Calculated properties

HSE06 run on hexagonal perovskite Ba3MgSb2O9 (10-10) surface, outermost layer half a plane of Ba2Mg2, subsurface O, from the bulk band edges finished: electron affinity = 0.55 eV
r²SCAN run on cubic Ba2IrPtZn6 (100) surface in Fm-3m, outermost layer half a plane of Ba2Zn2, subsurface IrPtZn4 finished: tensile surface stress averaged over directions = 0.9 N/m
r2SCAN with HSE06 band edges run on rhombohedral RbYO2 in R-3m, point defect V_{Y} finished: transition level above valence band (-2/-3) = 2.09 eV, transition level below conduction band (-2/-3) = 3.07 eV
r²SCAN run on CuGa0.733Rh0.267O2 in R-3m, random alloy finished: mean nearest neighbour distances (Ga–O) = 1.99 Å, mean nearest neighbour distances (Rh–O) = 2.04 Å
r²SCAN run on tetragonal HfCuSi2 (102) surface in P4/nmm, outermost layer CuSi, subsurface Hf finished: surface energy = 1.78 J/m²
r2SCAN with HSE06 band edges run on tetragonal Ag2BeSiS4 in I-4, point defect Si_{S} (remark: further charges may be stable) finished: emission width at 300 K (hole capture at charge -1) = 0.28 eV
r2SCAN with HSE06 band edges run on SrLaInO4 in Pca21, Sn on In's site, in the growth that favours it most (remark: further charges may be stable) finished: formation energy with Fermi level in mid gap = -0.39 eV
r2SCAN+rVV10 with HSE06 band edges run on hexagonal ordered Ba1.5Sr1.5SbN in P63/mmc, point defect Sb_{N}, defect formation energy minimized over growth conditions (remark: further charges may be stable) finished: formation energy with Fermi level in mid gap = 3.71 eV
r²SCAN run on Ba3Au2In4 in C2/m, (100) surface, ending in half a plane of In over Ba finished: tensile surface stress averaged over directions = 0.0 N/m
r2SCAN+rVV10 with HSE06 band edges run on orthorhombic ordered Mg0.25Cd0.75Te in Amm2, point defect V_{Te}, 2b lattice site, (x, y, z) = (0.5, 0, 0.62), growth limit where this defect forms most easily (remark: further charges may be stable) finished: formation energy with Fermi level at valence band top (charge +2) = 0.00 eV, formation energy with Fermi level at valence band top (charge 0) = 1.83 eV
r²SCAN run on monoclinic La2Y3Si4 (001) surface in P21/c, outermost layer half a plane of Y, subsurface La finished: tensile surface stress averaged over directions = 0.5 N/m
RPA+ on HSE06's orbitals run on zinc blende ZnTe, diffusion of interstitial W, q = 0, unpaired electrons: 4 (remark: The search reached its limit of time before it had tried every likely hop, so a lower path is likelier than usual; this method missed its lab check) finished: migration barrier (in all three dimensions) = 0.77 eV
r2SCAN+rVV10 with HSE06 band edges run on monoclinic ordered ZnSnAs1.5P0.5 in C2, point defect O_{As}, Wyck. 4c, x/a = 0.25, y/b = 0.74, z/c = 0.78 (remark: further charges may be stable) finished: transition level above valence band (+1/-1) = 0.44 eV, transition level below conduction band (+1/-1) = 0.53 eV
r2SCAN with HSE06 band edges run on monoclinic barium pentatitanate in P21/c, point defect Ba_{i} finished: zero phonon line (hole capture at charge +1) = 3.77 eV, relaxation energy (hole capture at charge +1) = 0.75 eV, mean phonon energy (hole capture at charge +1) = 79 meV, lower bound on the Huang Rhys factor (hole capture at charge +1) = 9.5, classical barrier to nonradiative capture (hole capture at charge +1) = 3.02 eV, emission peak if radiative (hole capture at charge +1) = 3.01 eV
r2SCAN+rVV10 with HSE06 band edges run on rhombohedral ordered MgBr0.5Cl1.5 in R-3m, point defect V_{Cl}, defect formation energy minimized over growth conditions (remark: further charges may be stable) finished: formation energy with Fermi level at valence band top (charge +1) = -2.88 eV, formation energy with Fermi level at valence band top (charge 0) = 1.57 eV, formation energy with Fermi level at valence band top (charge -1) = 6.60 eV, formation energy with Fermi level at valence band top (charge -2) = 13.82 eV
r2SCAN with HSE06 band edges run on orthorhombic lithium orthogermanate in Cmcm, point defect V_{Ge} (remark: further charges may be stable) finished: transition level above valence band (0/-1) = 2.13 eV, transition level below conduction band (0/-1) = 4.06 eV, transition level above valence band (-1/-2) = 3.40 eV, transition level below conduction band (-1/-2) = 2.79 eV, transition level above valence band (-2/-3) = 3.99 eV, transition level below conduction band (-2/-3) = 2.20 eV